Crystal & System & Theory & Remark & Result \\
\hline
gas-phase reaction SeCl2 + H2O → SeCl(OH) + HCl & - & r2SCAN-D4//PBE0-D3(BJ) & not checked against measurements & reaction enthalpy change, ΔH_rxn (298 K) 33.4 kJ mol⁻¹ \\
gas-phase reaction Al(CH3CH(CH2)CH3)2(dmap) → AlH(CH3CH(CH2)CH3)(dmap) + CH3C(CH2)CH3 & dmap: 1-dimethylamino-2-propoxide & PBE0-D3(BJ) & the same calculation in ωB97M-V missed its lab check & molar enthalpy of reaction at 298 K 111.2 kJ mol⁻¹; reaction entropy at 298 K and 1 bar 186 J/(mol K) \\